Calculated properties

With DFT-PBEsol, we obtain for Mo₂Zr₃Si₃ (P6₃/mcm, no. 193) a density of states within about 0.4 eV of the Fermi level of 0.568 states/eV per atom.